The etch step (*O)3SiF + HCl(g) → (*O)2SiClF + *OH (HCl breaking the Si-O back bond) on amorphous SiO2 with 4.1 OH per nm² (at a site where one Si atom starts bonded to F at 1.58, O at 1.60, O at 1.61, O at 1.63 Å, 1.45 nm² cell) was studied in r²SCAN+rVV10 (remark: one patch of a glass that a learned potential made; one site of one small amorphous model; the reference surface relaxed to a lower form; the surface is metastable, as it has a lower form), where its transition-state Bader charge of the reacting O atom equals -1.57 e, its transition-state Bader charge of the reacting Si atom equals 3.32 e, its transition-state Bader charge of the reacting Cl atom equals -0.69 e and its transition-state Bader charge of the reacting H atom equals 0.64 e.